Computed values

Zr4RuAlC2(11-20) (#187), 6.5 Å thick film by r2SCAN+SOC (remark: doubtful: it includes the strain energy of another functional's geometry) => surface energy σ 1.95 J/m²
SrMgPtGa2(1 0 0) (#44), 4.4 Å thick film by hybrid DFT (HSE06) (remark: doubtful: it includes the strain energy of another functional's geometry) => surface energy σ 0.83 J/m²
Ti3Sb(3 1 1) (#221), 12.4 Å thick film by DFT (r2SCAN) (remark: doubtful: it includes the strain energy of another functional's geometry) => surface energy σ 1.68 J/m²
VRu3(10-10) (#194), 9.3 Å thick film by hybrid DFT (HSE06) (remark: doubtful: it includes the strain energy of another functional's geometry) => surface energy σ 2.47 J/m²
Fe7Si (I4/mmm), (100) surface, 9.8 Å film by hybrid DFT (HSE06) (remark: doubtful: it includes the strain energy of another functional's geometry) => surface energy σ 2.03 J/m²
MnPd4 (I4/m), (001) surface, 7.8 Å film by DFT (LDA) (remark: not the ground state; doubtful: it includes the strain energy of another functional's geometry) => surface energy σ 2.08 J/m²
Fe2Pd6Cu(1 0 0) (#69), 7.8 Å thick film by PET-OMat-S (machine-learned potential) => surface energy σ 1.61 J/m²
Ru5Rh (C2/m), (100) surface, 9.4 Å film by DFT (r2SCAN) => surface energy σ 3.17 J/m²
Mg5CdS6(0 1 0) (#12), 11.1 Å thick film by WC (remark: doubtful: it includes the strain energy of another functional's geometry) => surface energy σ 1.04 J/m²
ZnVO3(1 0 0) (#62), 7.7 Å thick film by hybrid DFT (HSE06) (remark: doubtful: it includes the strain energy of another functional's geometry) => surface energy σ 0.86 J/m²
Pb5S3Se2 (C2/m), (110) surface, 8.0 Å film by r2SCAN+SOC (remark: doubtful: it includes the strain energy of another functional's geometry) => surface energy σ 0.33 J/m²
BaAgBiS3 (P21/m), (001) surface, 8.8 Å film by hybrid DFT (HSE06) => surface energy σ 0.33 J/m²